Relaxed structures from a DFT study of Si on Sn's site in Zn2SnO4 (P4122)

They can include metastable forms and reference structures, such as a clean host or a free molecule. Learned potentials proposed many of the starting structures, and made any amorphous part.

A periodic cell (O64SiSn15Zn32), relaxed in r2SCAN with forces of up to 0.19 eV/Å left:
112
Lattice="6.133 6.133 -8.6148 6.133 -6.133 -8.6148 -6.133 6.133 -8.6148" pbc="T T T"
O 6.089 4.581 -23.661
Zn 4.738 6.13 -23.69
O 4.558 3.193 -21.614
O 4.562 6.066 -21.59
O 7.716 3.21 -21.458
Zn 6.138 4.764 -21.54
Zn 4.569 7.687 -20.459
O 2.937 4.559 -19.466
Sn 7.581 3.066 -19.388
O 6.194 4.56 -19.427
O 6.212 1.562 -19.34
O 9.085 1.58 -19.305
Sn 1.495 3.041 -19.325
O 2.917 7.71 -19.302
O 2.997 1.57 -19.074
Zn 4.562 4.534 -18.295
O 7.682 0.07 -17.287
Zn 6.069 1.37 -17.272
O 1.741 2.817 -17.268
O 7.702 2.928 -17.322
O 1.572 6.187 -17.279
O 1.581 9.092 -17.312
O 10.716 0.07 -17.179
O 1.771 0.238 -17.232
O 4.363 0.234 -17.236
Zn 0.063 1.372 -17.194
Sn 9.199 1.437 -17.233
Si 3.07 1.469 -17.235
O 4.393 2.822 -17.198
O 4.559 6.189 -17.185
Zn 0.003 7.502 -17.229
Sn 3.065 7.58 -17.233
Zn 1.57 4.53 -16.171
Zn 7.678 4.571 -16.158
O 3.131 1.568 -15.394
O 6.027 1.553 -15.17
O 9.315 1.58 -15.16
O 3.215 7.711 -15.163
Zn 4.678 0.005 -15.145
O -0.079 1.563 -15.126
Sn 4.636 3.039 -15.144
Sn -1.45 3.067 -15.075
O 6.037 4.532 -15.058
Zn -1.378 6.135 -15.075
Zn 4.755 6.125 -15.081
O -0.055 7.695 -15.133
Sn -1.419 9.203 -15.075
O 3.215 -1.573 -14.997
O 9.338 -1.583 -14.99
O 6.055 -1.542 -15.048
O -0.061 4.56 -15.036
O 3.195 4.557 -15
Zn 1.583 1.549 -14.068
Zn 7.639 1.554 -14.019
Zn 1.564 7.688 -14.004
O 4.527 3.169 -13.055
O 4.574 -2.926 -13.009
O 4.563 -0.055 -13.001
O -1.583 3.209 -13.005
O -1.58 6.081 -12.959
O 4.573 6.06 -12.973
Sn 3.073 -1.437 -12.927
Zn 6.132 -1.385 -12.919
Sn 9.198 -1.448 -12.92
O 1.579 -0.052 -12.89
O 7.693 -0.071 -12.878
Sn 3.068 4.685 -12.931
Zn 6.132 4.743 -12.932
Zn -0.005 4.764 -12.922
O 1.572 6.066 -12.875
O 7.736 -2.961 -12.797
O 1.575 3.193 -12.849
O 7.691 3.206 -12.841
Zn 4.564 1.549 -11.851
Zn -1.585 7.683 -11.781
O 2.936 -1.571 -10.859
O 2.926 4.548 -10.861
O -3.218 4.559 -10.853
O 6.226 -1.6 -10.793
Zn 1.377 0.002 -10.774
Zn 7.51 -0.01 -10.768
Sn 1.417 3.069 -10.772
Sn 7.557 3.064 -10.768
O 0.043 4.58 -10.802
O 6.208 4.587 -10.802
Zn 1.395 6.13 -10.775
O 6.238 -4.579 -10.683
O 0.054 1.561 -10.715
O 2.92 1.579 -10.687
O 6.187 1.56 -10.718
Zn 4.585 -1.562 -9.692
Zn 4.574 4.579 -9.692
Zn -1.598 4.666 -9.665
O 1.569 0.061 -8.668
O 1.575 2.93 -8.702
O 4.564 0.06 -8.567
Zn -0.003 1.37 -8.618
Sn 3.066 1.441 -8.616
O 4.564 -3.206 -8.527
O 4.559 2.93 -8.531
O -1.583 2.957 -8.537
Zn -4.537 4.668 -7.571
Zn 1.557 4.581 -7.542
O -0.055 1.562 -6.516
O 3.213 1.579 -6.547
Sn -1.425 3.066 -6.467
O 3.195 -1.57 -6.377
Zn 1.568 1.55 -5.383
Sn 3.06 -1.437 -4.308
O 1.567 -0.057 -4.236
Zn -1.507 1.553 -3.22
Zn 1.445 0.003 -2.092

A periodic cell (O64SiSn15Zn32, charge +2), relaxed in r2SCAN with forces of up to 0.19 eV/Å left:
112
Lattice="6.133 6.133 -8.6148 6.133 -6.133 -8.6148 -6.133 6.133 -8.6148" pbc="T T T"
Zn 4.756 6.129 -23.709
O 4.549 3.2 -21.613
O 4.57 6.072 -21.613
O 7.716 3.201 -21.455
Zn 6.137 4.766 -21.539
Zn 4.567 7.674 -20.464
O 2.931 4.568 -19.469
Sn 7.58 3.064 -19.398
O 6.2 4.559 -19.438
O 6.175 1.563 -19.258
O 9.077 1.578 -19.296
O 2.918 7.711 -19.301
O 2.987 1.634 -19.043
Zn 4.577 4.588 -18.342
O 3.839 0.029 -17.261
O 7.652 0.09 -17.268
O 1.698 2.8 -17.256
O 7.718 2.946 -17.319
O 1.564 6.169 -17.285
O 1.589 9.055 -17.32
O 2.292 0.028 -17.201
O 10.745 0.09 -17.195
Sn 9.198 1.426 -17.231
Zn 6.2 1.541 -17.211
Si 3.064 1.727 -17.23
O 4.431 2.8 -17.204
O 4.566 6.168 -17.176
Sn 3.066 7.543 -17.23
Zn 1.553 4.588 -16.119
Zn 1.599 10.559 -16.048
O 3.143 1.637 -15.419
O 5.987 1.532 -15.207
O -0.046 1.563 -15.205
O 9.318 1.578 -15.166
O 3.212 7.711 -15.16
O 6.017 -1.509 -15.076
Zn 4.636 0.02 -15.059
Sn -1.45 3.064 -15.063
Sn 4.648 3.072 -15.087
O 6.051 4.536 -15.06
Zn -1.38 6.146 -15.071
Zn 4.765 6.136 -15.07
O -0.049 7.701 -15.13
Sn -1.432 9.191 -15.075
O 3.225 -1.581 -14.963
O 9.342 -1.574 -15.003
O -0.07 4.559 -15.023
O 3.199 4.568 -14.993
O -0.047 10.706 -15.044
Zn 1.566 1.557 -14.047
Zn 7.647 1.555 -14.02
Zn 1.564 7.675 -13.997
O 4.594 -2.922 -12.989
O 4.554 -0.041 -12.987
O -1.586 3.2 -13.007
O 4.537 3.189 -13.028
O 4.579 6.07 -12.961
Sn 3.078 -1.443 -12.895
Zn 6.13 -1.368 -12.927
Sn 9.199 -1.428 -12.936
O 1.583 -0.055 -12.901
O 7.684 -0.063 -12.886
O 7.669 3.211 -12.859
Sn 3.064 4.704 -12.912
Zn -0.005 4.765 -12.922
Zn 6.133 4.765 -12.92
O -1.585 6.077 -12.946
O 7.726 -2.944 -12.816
O 1.581 3.2 -12.848
O 1.561 6.073 -12.849
Zn 4.56 1.562 -11.832
Zn -1.572 7.69 -11.8
O -3.23 4.551 -10.885
Sn 7.616 -3.062 -10.755
O 2.928 -1.571 -10.844
O 6.212 -1.598 -10.787
Zn 1.377 0.012 -10.776
Zn 7.498 0.002 -10.777
Sn 1.429 3.058 -10.773
Sn 7.549 3.057 -10.781
O 0.044 4.572 -10.803
O 2.919 4.559 -10.845
O 6.244 4.623 -10.772
Zn 1.372 6.129 -10.754
O 0.046 1.567 -10.716
O 2.921 1.575 -10.687
O 6.182 1.563 -10.714
O 6.275 -4.602 -10.642
Zn -1.602 4.424 -9.801
Zn 4.568 -1.529 -9.683
Zn 4.584 4.573 -9.692
O 1.569 0.071 -8.675
O 1.569 2.936 -8.703
Zn 6.064 -4.591 -8.637
O 4.561 0.071 -8.557
Zn 0.001 1.367 -8.618
Zn 6.129 1.368 -8.612
Sn 3.065 1.452 -8.616
O 4.545 -3.188 -8.528
O -1.591 2.922 -8.528
O 4.562 2.936 -8.53
Zn 1.563 -1.528 -7.549
Zn 1.545 4.573 -7.542
O -0.052 1.564 -6.517
O 3.21 1.576 -6.545
Sn -1.42 3.058 -6.452
O 3.203 -1.571 -6.388
Zn 1.571 1.563 -5.4
Sn 3.052 -1.444 -4.338
O 1.576 -0.042 -4.247
Zn -1.518 1.556 -3.213
Zn 1.492 0.02 -2.175

A periodic cell (O64SiSn15Zn32, charge +1, atomic moments summing to 0.9 μB), relaxed in r2SCAN with forces of up to 0.16 eV/Å left:
112
Lattice="6.133 6.133 -8.6148 6.133 -6.133 -8.6148 -6.133 6.133 -8.6148" pbc="T T T"
Zn 4.738 6.123 -23.691
O 4.561 3.194 -21.618
O 4.564 6.065 -21.598
O 7.716 3.205 -21.463
Zn 6.141 4.76 -21.542
Zn 4.569 7.682 -20.459
O 2.942 4.558 -19.466
Sn 7.585 3.06 -19.399
O 6.199 4.552 -19.43
O 6.207 1.555 -19.326
O 9.086 1.573 -19.303
O 2.918 7.708 -19.303
O 2.999 1.573 -19.072
Zn 4.57 4.54 -18.303
O 7.674 0.065 -17.288
Zn 6.076 1.385 -17.27
O 1.739 2.817 -17.272
O 7.696 2.912 -17.321
O 1.573 6.186 -17.282
O 1.582 9.093 -17.315
O 10.732 0.066 -17.182
O 1.778 0.242 -17.231
O 4.356 0.245 -17.242
Zn 0.063 1.389 -17.201
Sn 9.202 1.423 -17.234
Si 3.068 1.494 -17.236
O 4.395 2.817 -17.203
O 4.562 6.187 -17.184
Zn 0.003 7.504 -17.23
Sn 3.067 7.583 -17.233
Zn 1.566 4.538 -16.165
Zn 7.674 4.57 -16.159
O 3.134 1.567 -15.398
O 6.025 1.548 -15.186
O 9.319 1.574 -15.167
O 3.216 7.71 -15.165
Zn 4.669 0.002 -15.134
O -0.072 1.555 -15.144
Sn 4.634 3.038 -15.133
Sn -1.448 3.061 -15.071
O 6.034 4.528 -15.059
Zn -1.383 6.128 -15.076
Zn 4.748 6.122 -15.08
O -0.052 7.687 -15.14
Sn -1.422 9.194 -15.08
O 3.216 -1.568 -15
O 9.341 -1.584 -14.996
O 6.052 -1.54 -15.048
O -0.062 4.553 -15.035
O 3.196 4.555 -15.004
O -0.044 10.708 -15.048
Zn 1.584 1.547 -14.066
Zn 7.641 1.553 -14.025
Zn 1.566 7.684 -14.007
O 4.53 3.167 -13.052
O 4.576 -2.926 -13.01
O 4.563 -0.055 -13.003
O -1.581 3.204 -13.005
O -1.58 6.08 -12.963
O 4.577 6.061 -12.976
Sn 3.073 -1.44 -12.925
Zn 6.134 -1.387 -12.921
Sn 9.198 -1.449 -12.924
O 1.58 -0.053 -12.889
O 7.693 -0.069 -12.879
Sn 3.071 4.686 -12.933
Zn 6.134 4.74 -12.933
Zn -0.007 4.76 -12.923
O 1.57 6.065 -12.87
O 7.738 -2.964 -12.804
O 1.576 3.192 -12.85
O 7.692 3.205 -12.845
Zn 4.567 1.546 -11.848
Zn -1.582 7.683 -11.79
O 2.938 -1.578 -10.854
O 2.926 4.547 -10.86
O -3.215 4.566 -10.853
O 6.228 -1.601 -10.795
Zn 1.386 -0.005 -10.776
Zn 7.521 -0.014 -10.772
Sn 1.42 3.061 -10.772
Sn 7.559 3.063 -10.772
O 0.045 4.577 -10.804
O 6.215 4.59 -10.805
Zn 1.399 6.124 -10.778
O 6.245 -4.583 -10.672
Sn 7.63 -3.086 -10.726
O 0.054 1.553 -10.711
O 2.922 1.574 -10.688
O 6.191 1.554 -10.712
Zn 4.591 -1.564 -9.693
Zn 4.582 4.57 -9.698
Zn -1.589 4.658 -9.674
O 1.567 0.055 -8.673
O 1.574 2.923 -8.702
O 4.567 0.054 -8.565
Zn -0.001 1.374 -8.619
Sn 3.068 1.433 -8.616
O 4.573 -3.222 -8.533
O 4.563 2.922 -8.537
O -1.581 2.96 -8.539
Zn -4.542 4.657 -7.565
Zn 1.552 4.57 -7.541
O -0.055 1.556 -6.524
O 3.213 1.572 -6.548
Sn -1.424 3.065 -6.468
O 3.195 -1.579 -6.384
Zn 1.568 1.549 -5.389
Sn 3.062 -1.441 -4.315
O 1.57 -0.056 -4.237
Zn -1.504 1.552 -3.22
Zn 1.459 0.001 -2.106

A periodic cell (O160SiSn39Zn80), relaxed in r2SCAN:
280
Lattice="6.133 12.266 -8.6148 6.133 12.266 8.6148 12.266 -6.133 -8.6148" pbc="T T T"
Zn 17.013 6.132 -15.077
O 18.322 7.699 -15.125
O 16.832 3.209 -13.016
O 16.832 6.071 -12.978
O 16.815 9.34 -13.007
Sn 15.332 4.695 -12.924
O 13.832 6.072 -12.87
O 19.98 9.318 -12.861
Zn 18.4 10.886 -12.93
O 13.831 9.343 -12.83
Zn 16.838 7.691 -11.849
O 15.194 4.552 -10.853
Zn 13.641 -0.011 -10.761
Sn 13.701 3.061 -10.768
O 12.328 4.564 -10.822
Zn 13.645 6.135 -10.769
Sn 13.683 9.209 -10.758
Sn 19.831 9.188 -10.783
O 12.305 10.713 -10.789
O 15.186 10.691 -10.848
O 18.459 10.692 -10.83
Zn 19.776 12.259 -10.771
Sn 13.762 -3.095 -10.7
O 12.328 1.559 -10.713
O 15.197 1.573 -10.685
O 12.322 7.699 -10.711
O 15.189 7.719 -10.685
O 18.455 7.693 -10.718
O 18.459 13.828 -10.716
O 21.326 13.838 -10.685
Zn 10.702 4.584 -9.7
Zn 16.843 4.573 -9.697
Zn 16.84 10.71 -9.696
Zn 10.667 10.799 -9.654
O 13.838 0.037 -8.661
O 13.848 2.916 -8.696
O 13.833 6.191 -8.668
O 7.716 9.097 -8.691
O 13.843 9.06 -8.69
O 13.799 12.333 -8.665
O 19.96 12.321 -8.667
Zn 12.192 13.631 -8.653
O 19.974 15.19 -8.698
Zn 12.338 -4.757 -8.572
O 10.7 0.061 -8.563
Zn 12.275 1.366 -8.612
Sn 15.338 1.416 -8.616
O 10.694 6.205 -8.567
O 16.835 6.189 -8.562
Zn 12.264 7.513 -8.615
Zn 18.402 7.507 -8.615
Sn 9.197 7.587 -8.617
Sn 15.336 7.565 -8.617
O 16.818 12.323 -8.555
O 7.906 12.5 -8.608
O 10.491 12.497 -8.614
Zn 18.389 13.641 -8.618
Sn 15.311 13.696 -8.608
Sn 21.463 13.695 -8.613
O 10.687 2.933 -8.536
O 10.681 9.097 -8.535
O 16.825 9.062 -8.53
O 16.809 15.192 -8.53
Zn 13.835 -1.614 -7.555
Zn 7.73 10.799 -7.563
Zn 7.683 4.577 -7.541
Zn 13.825 4.57 -7.543
Zn 13.821 10.713 -7.538
Zn 19.953 10.7 -7.54
Zn 19.955 16.84 -7.543
O 9.266 13.833 -6.776
O 12.16 13.819 -6.551
O 9.335 -4.553 -6.548
Sn 10.824 -3.063 -6.464
Zn 10.891 -0.002 -6.464
O 9.339 1.58 -6.548
O 12.206 1.567 -6.515
O 15.477 1.575 -6.545
Sn 10.832 3.069 -6.466
Zn 10.888 6.136 -6.466
Zn 17.026 6.131 -6.458
O 6.074 7.697 -6.518
O 9.342 7.717 -6.546
O 12.21 7.704 -6.518
O 15.478 7.707 -6.544
O 18.347 7.695 -6.509
Sn 4.713 9.207 -6.474
Sn 10.838 9.203 -6.466
Sn 16.971 9.195 -6.457
Zn 10.805 12.27 -6.531
Zn 17.028 12.26 -6.452
O 15.46 13.842 -6.54
O 18.335 13.83 -6.514
O 21.608 13.845 -6.543
Sn 10.769 15.306 -6.527
Sn 16.96 15.333 -6.461
O 12.17 16.795 -6.452
Zn 17.021 18.4 -6.461
O 9.332 -1.576 -6.377
O 12.211 -1.575 -6.422
O 9.336 4.557 -6.38
O 12.206 4.57 -6.411
O 15.475 4.552 -6.376
O 6.091 10.713 -6.437
O 9.344 10.693 -6.38
O 12.181 10.731 -6.44
O 15.473 10.686 -6.376
O 18.347 10.69 -6.39
O 15.464 16.821 -6.383
O 18.338 16.832 -6.409
O 21.609 16.821 -6.382
Zn 7.715 13.813 -5.461
Zn 7.693 1.556 -5.389
Zn 13.829 1.552 -5.392
Zn 7.694 7.688 -5.392
Zn 13.832 7.686 -5.39
Zn 13.78 13.823 -5.417
Zn 19.958 13.81 -5.387
Zn 19.956 19.958 -5.384
O 10.698 -0.062 -4.364
O 4.548 3.185 -4.368
O 10.69 3.208 -4.393
O 16.827 3.204 -4.384
O 4.563 6.067 -4.357
O 10.702 6.078 -4.364
O 16.84 6.076 -4.351
O 10.695 9.347 -4.396
O 16.828 9.332 -4.381
O 10.689 12.222 -4.395
O 10.659 15.433 -4.442
O 16.817 15.472 -4.391
O 10.704 18.322 -4.367
O 16.827 18.34 -4.36
Zn 6.12 -1.364 -4.289
Sn 9.192 -1.432 -4.306
O 7.694 -0.057 -4.251
O 13.834 -0.066 -4.258
Sn 9.2 4.704 -4.311
Sn 15.338 4.699 -4.306
Zn 6.129 4.752 -4.297
Zn 12.268 4.758 -4.308
O 7.695 6.074 -4.25
O 13.837 6.073 -4.253
Sn 9.2 10.839 -4.311
Sn 15.332 10.835 -4.306
Zn 6.142 10.898 -4.324
Zn 12.263 10.912 -4.331
Zn 18.406 10.85 -4.273
O 7.708 12.22 -4.278
O 13.831 12.214 -4.265
O 16.847 12.192 -4.348
Sn 9.198 16.953 -4.321
Zn 12.256 16.983 -4.341
Sn 15.325 16.966 -4.315
Zn 18.396 17.023 -4.307
O 13.815 18.328 -4.266
O 7.711 3.206 -4.222
O 13.848 3.202 -4.226
O 7.713 9.341 -4.231
O 13.843 9.341 -4.234
O 19.959 12.19 -4.247
O 13.831 15.465 -4.237
O 19.98 15.464 -4.225
Zn 4.545 1.548 -3.154
Zn 10.71 1.559 -3.235
Zn 4.578 7.693 -3.237
Zn 10.716 7.698 -3.236
Zn 16.89 7.688 -3.205
Zn 10.708 13.822 -3.243
Zn 16.844 13.823 -3.235
Zn 10.707 19.946 -3.236
Zn 16.839 19.961 -3.23
Zn 7.514 -0.001 -2.152
Sn 7.571 3.064 -2.15
Sn 13.701 3.063 -2.156
O 2.936 4.556 -2.224
O 6.185 4.555 -2.189
O 9.06 4.557 -2.239
O 12.329 4.566 -2.207
O 15.197 4.554 -2.235
Zn 13.65 6.134 -2.154
Sn 7.568 9.199 -2.159
Sn 13.701 9.203 -2.162
O 6.196 10.701 -2.217
O 9.061 10.693 -2.243
O 12.324 10.703 -2.219
O 15.196 10.691 -2.238
O 18.493 10.66 -2.163
Zn 7.511 12.267 -2.162
Zn 13.642 12.266 -2.158
Sn 13.693 15.329 -2.16
O 9.06 16.809 -2.25
O 12.316 16.824 -2.224
O 15.185 16.821 -2.244
Zn 13.632 18.394 -2.16
O 6.204 1.563 -2.1
O 9.063 1.577 -2.067
Zn 7.504 6.128 -2.15
O 6.194 7.699 -2.103
O 9.066 7.714 -2.074
O 12.332 7.699 -2.1
O 15.21 7.716 -2.075
O 18.504 7.684 -2.061
O 9.062 13.837 -2.074
O 12.32 13.828 -2.105
O 15.192 13.845 -2.075
O 12.322 19.967 -2.098
O 15.187 19.98 -2.072
Sn 13.694 21.468 -2.148
O 2.997 1.566 -1.835
Zn 4.557 4.522 -1.056
Zn 10.707 4.576 -1.08
Zn 16.843 4.584 -1.078
Zn 10.709 10.714 -1.084
Zn 16.846 10.71 -1.078
Zn 10.704 16.839 -1.083
O 7.691 2.925 -0.081
O 7.705 6.194 -0.053
O 13.852 6.194 -0.057
O 7.712 9.061 -0.086
O 13.853 9.06 -0.09
O 7.7 12.323 -0.056
O 13.831 12.327 -0.056
O 7.709 15.192 -0.091
O 13.84 15.196 -0.088
O 13.832 18.468 -0.054
Si 3.068 1.461 0.001
O 1.742 2.811 -0.03
O 4.389 2.813 0.035
O 4.57 6.17 0.049
Zn 6.133 7.503 -0.002
Zn 12.279 7.508 0.004
Sn 9.206 7.569 -0.003
Sn 15.357 7.569 -0.008
Zn 12.264 13.643 0.001
Sn 9.2 13.699 -0.001
Sn 15.333 13.702 -0.004
Zn 12.264 19.777 0
O 10.707 6.194 0.052
O 16.867 6.204 0.051
O 4.56 9.054 0.083
O 10.693 9.066 0.084
O 16.839 9.066 0.082
O 10.7 12.324 0.055
O 10.686 15.195 0.088
O 10.697 18.453 0.054
O 10.688 21.325 0.075
Zn 7.681 4.571 1.069
Zn 7.688 10.706 1.073
Zn 13.816 10.706 1.071
Zn 4.755 6.124 2.148
O 6.074 7.692 2.1
O 9.34 7.715 2.07
O 12.205 7.703 2.102
O 9.336 13.838 2.073
O 12.206 13.829 2.102
O 3.193 4.557 2.225
Sn 4.707 9.198 2.157
Sn 10.832 9.205 2.157
O 6.08 10.701 2.22
O 9.335 10.693 2.243
O 12.205 10.705 2.216
Zn 10.886 12.269 2.163
Sn 10.83 15.325 2.166
O 9.332 16.808 2.249
O 12.202 16.829 2.216
Zn 10.883 18.396 2.158
Zn 7.692 7.688 3.229
Zn 7.695 13.816 3.242
O 10.687 9.344 4.229
Sn 9.196 10.837 4.313
Zn 6.139 10.907 4.335
O 10.688 12.22 4.279
Sn 9.197 16.953 4.32
O 7.706 9.341 4.396
O 7.71 12.221 4.401
O 7.739 15.431 4.445
O 6.218 10.728 6.443
O 9.055 10.691 6.383
Zn 7.59 12.269 6.54

A periodic cell (O160SiSn39Zn80, charge +2), relaxed in r2SCAN:
280
Lattice="6.133 12.266 -8.6148 6.133 12.266 8.6148 12.266 -6.133 -8.6148" pbc="T T T"
O 18.352 7.707 -15.206
Zn 17.017 6.139 -15.087
O 16.835 3.218 -13.018
O 16.838 6.08 -12.997
O 16.813 9.338 -13
Sn 15.333 4.704 -12.93
O 13.834 6.079 -12.867
O 19.981 9.322 -12.863
Zn 18.39 10.896 -12.92
O 13.829 9.352 -12.824
Zn 16.835 7.683 -11.84
O 15.199 4.557 -10.86
Zn 13.641 0.007 -10.771
Sn 13.704 3.067 -10.772
O 12.328 4.568 -10.827
Zn 13.644 6.134 -10.768
Sn 13.702 9.203 -10.756
Sn 19.827 9.189 -10.78
O 12.315 10.717 -10.785
O 15.183 10.701 -10.837
O 18.457 10.692 -10.833
Zn 19.771 12.261 -10.767
O 12.329 1.564 -10.717
O 15.199 1.574 -10.685
O 12.319 7.712 -10.706
O 15.191 7.715 -10.681
O 18.455 7.691 -10.722
O 18.457 13.83 -10.714
O 21.326 13.835 -10.688
Zn 10.669 10.556 -9.8
Zn 10.704 4.575 -9.704
Zn 16.84 4.577 -9.696
Zn 16.847 10.697 -9.69
O 13.838 0.045 -8.67
O 13.847 2.922 -8.699
O 13.84 6.188 -8.668
O 7.727 9.066 -8.702
O 13.845 9.065 -8.688
O 19.963 12.32 -8.669
O 19.977 15.187 -8.699
Zn 12.186 -4.585 -8.636
O 10.699 0.068 -8.562
Zn 12.267 1.382 -8.616
Sn 15.337 1.434 -8.614
O 10.705 6.191 -8.561
O 16.837 6.189 -8.559
Sn 9.2 7.548 -8.617
Zn 12.279 7.495 -8.612
Zn 18.402 7.507 -8.614
Sn 15.338 7.564 -8.61
O 8.427 12.298 -8.582
O 9.973 12.298 -8.638
O 16.826 12.314 -8.555
O 13.78 12.365 -8.646
Zn 18.402 13.639 -8.613
Sn 15.345 13.696 -8.615
Sn 21.465 13.694 -8.618
Zn 12.343 13.814 -8.583
O 10.686 2.934 -8.537
O 10.673 9.067 -8.526
O 16.825 9.057 -8.525
O 16.819 15.193 -8.532
Zn 13.817 -1.527 -7.506
Zn 7.682 4.566 -7.544
Zn 13.832 4.57 -7.536
Zn 13.819 10.717 -7.538
Zn 19.951 10.698 -7.547
Zn 19.95 16.831 -7.545
Zn 7.731 10.55 -7.419
O 9.276 13.903 -6.8
O 12.124 13.8 -6.585
O 9.337 -4.553 -6.545
Zn 10.881 0.008 -6.461
O 9.34 1.581 -6.549
O 12.206 1.567 -6.518
O 15.481 1.578 -6.542
Sn 10.834 3.072 -6.467
Zn 10.895 6.133 -6.461
Zn 17.028 6.131 -6.457
O 6.08 7.711 -6.52
O 9.337 7.73 -6.548
O 12.217 7.707 -6.518
O 15.481 7.704 -6.538
O 18.344 7.695 -6.507
Sn 4.695 9.202 -6.47
Sn 10.849 9.198 -6.454
Sn 16.971 9.194 -6.453
O 12.145 10.767 -6.478
Zn 17.028 12.259 -6.453
O 15.453 13.848 -6.548
O 18.332 13.827 -6.512
O 21.608 13.841 -6.545
Sn 10.781 15.337 -6.477
Sn 16.965 15.333 -6.462
O 12.18 16.798 -6.453
Zn 17.028 18.403 -6.462
Sn 10.808 -3.058 -6.443
O 9.324 -1.572 -6.367
O 12.198 -1.576 -6.414
O 6.07 4.566 -6.398
O 9.334 4.561 -6.383
O 12.211 4.57 -6.408
O 15.483 4.559 -6.368
O 6.083 10.714 -6.44
O 15.469 10.683 -6.378
O 18.346 10.691 -6.392
Zn 10.768 12.29 -6.445
O 15.472 16.826 -6.379
O 18.34 16.832 -6.407
O 21.614 16.832 -6.391
O 9.357 10.692 -6.35
Zn 7.698 1.554 -5.394
Zn 13.826 1.563 -5.39
Zn 7.692 7.68 -5.38
Zn 13.838 7.684 -5.386
Zn 7.691 13.826 -5.438
Zn 13.801 13.821 -5.407
Zn 19.957 13.815 -5.388
Zn 19.949 19.965 -5.371
O 10.692 -0.058 -4.362
O 4.547 3.191 -4.365
O 10.688 3.209 -4.396
O 16.841 3.214 -4.376
O 4.568 6.071 -4.357
O 10.703 6.08 -4.369
O 16.835 9.335 -4.372
O 10.708 9.355 -4.388
O 10.675 12.236 -4.384
O 16.838 12.197 -4.351
O 10.656 15.438 -4.424
O 16.814 15.472 -4.394
O 10.703 18.323 -4.368
O 16.831 18.34 -4.364
Zn 6.124 -1.362 -4.303
Sn 9.187 -1.423 -4.296
O 13.827 -0.062 -4.263
Sn 9.204 4.703 -4.314
Sn 15.343 4.702 -4.299
Zn 6.134 4.756 -4.307
Zn 12.272 4.756 -4.309
O 16.854 6.075 -4.333
Sn 9.202 10.83 -4.276
Sn 15.328 10.836 -4.312
Zn 6.134 10.898 -4.307
Zn 12.258 10.908 -4.325
Zn 18.398 10.873 -4.294
O 7.709 12.218 -4.293
O 13.818 12.21 -4.28
Sn 9.191 16.965 -4.305
Zn 12.264 17.009 -4.319
Sn 15.329 16.967 -4.312
Zn 18.4 17.023 -4.309
O 13.822 18.335 -4.264
O 7.686 -0.046 -4.228
O 7.707 3.201 -4.222
O 13.854 3.206 -4.222
O 7.698 6.071 -4.248
O 13.843 6.075 -4.249
O 7.714 9.343 -4.228
O 13.835 9.348 -4.238
O 19.958 12.191 -4.246
O 13.821 15.47 -4.246
O 19.985 15.468 -4.229
Zn 4.575 1.564 -3.172
Zn 10.718 1.566 -3.24
Zn 4.579 7.701 -3.24
Zn 10.717 7.693 -3.234
Zn 16.87 7.687 -3.208
Zn 10.698 13.826 -3.207
Zn 16.843 13.829 -3.237
Zn 10.701 19.952 -3.238
Zn 16.846 19.954 -3.242
Sn 7.586 3.072 -2.165
Sn 13.701 3.063 -2.154
O 2.935 4.559 -2.224
O 6.196 4.555 -2.195
O 9.066 4.559 -2.242
O 12.331 4.566 -2.21
O 15.204 4.555 -2.229
Zn 7.518 6.137 -2.153
Zn 13.646 6.132 -2.157
Sn 7.562 9.197 -2.153
Sn 13.696 9.204 -2.163
O 6.194 10.702 -2.216
O 9.057 10.695 -2.225
O 12.321 10.707 -2.222
O 15.186 10.698 -2.245
O 18.482 10.663 -2.16
Zn 7.507 12.267 -2.154
Zn 13.64 12.269 -2.157
Sn 13.693 15.329 -2.164
O 9.057 16.809 -2.244
O 12.313 16.826 -2.222
O 15.182 16.823 -2.246
Zn 13.63 18.391 -2.161
Sn 13.687 21.462 -2.162
Zn 7.511 0.008 -2.135
O 9.057 1.575 -2.067
O 6.191 7.696 -2.102
O 9.066 7.719 -2.075
O 12.334 7.698 -2.103
O 15.216 7.727 -2.066
Sn 19.881 9.203 -2.132
O 9.053 13.835 -2.072
O 12.321 13.83 -2.106
O 15.189 13.845 -2.08
O 12.319 19.97 -2.1
O 15.195 19.993 -2.071
O 6.174 1.572 -2.012
O 18.54 7.665 -2.022
O 2.99 1.638 -1.806
Zn 4.578 4.602 -1.104
Zn 10.714 4.58 -1.08
Zn 16.848 4.588 -1.075
Zn 10.717 10.715 -1.072
Zn 16.821 10.737 -1.088
Zn 10.703 16.836 -1.077
O 7.721 2.956 -0.081
O 7.702 6.204 -0.056
O 13.842 6.187 -0.058
O 7.71 9.061 -0.085
O 13.844 9.065 -0.089
O 7.699 12.326 -0.053
O 13.833 12.329 -0.057
O 7.707 15.189 -0.091
O 13.837 15.195 -0.092
O 13.824 18.457 -0.06
Si 3.066 1.721 0.005
O 1.704 2.8 -0.02
O 4.426 2.801 0.028
O 16.884 6.234 0.038
Zn 6.133 7.514 0
Zn 12.268 7.507 -0.004
Sn 9.207 7.576 -0.004
Sn 15.321 7.569 0.001
Zn 12.266 13.647 0.001
Sn 9.199 13.7 0.001
Sn 15.33 13.707 -0.006
Zn 12.258 19.769 -0.003
O 4.566 6.175 0.06
O 10.702 6.196 0.053
O 4.564 9.058 0.087
O 10.697 9.066 0.081
O 16.809 9.093 0.087
O 10.703 12.33 0.053
O 10.686 15.194 0.09
O 10.699 18.454 0.055
O 10.691 21.33 0.077
Zn 7.706 4.61 1.086
Zn 7.683 10.706 1.065
Zn 13.815 10.714 1.071
O 6.078 7.697 2.101
O 9.344 7.719 2.069
O 12.214 7.704 2.098
Sn 10.841 9.202 2.149
O 9.345 13.836 2.073
O 12.208 13.833 2.106
O 3.195 4.56 2.226
Zn 4.763 6.144 2.159
Sn 4.71 9.206 2.16
O 6.086 10.705 2.224
O 9.343 10.696 2.226
O 12.206 10.711 2.218
Zn 10.893 12.274 2.156
Sn 10.833 15.328 2.164
O 9.333 16.809 2.244
Zn 10.891 18.4 2.153
Zn 7.698 7.689 3.222
Zn 7.7 13.821 3.213
O 10.689 9.349 4.226
Sn 9.196 10.83 4.277
Zn 6.142 10.904 4.333
O 10.686 12.223 4.295
Sn 9.202 16.966 4.305
O 7.697 9.35 4.386
O 7.723 12.234 4.391
O 7.739 15.435 4.429
O 9.046 10.692 6.352
O 6.259 10.767 6.484
Zn 7.638 12.292 6.452
